formula	symmetry	case	method	theoretical smallest direct gap [eV]	experimental value
trigonal Bi2AcLi2K	P-3m1	-	HSE06	1.338	-
Sr2Nb2O7	Cmc21	-0.8% uniaxial strain along [001]	r2SCAN	3.268	unstrained Sr2Nb2O7 (layered perovskite, Cmc21): band gap 4.0 eV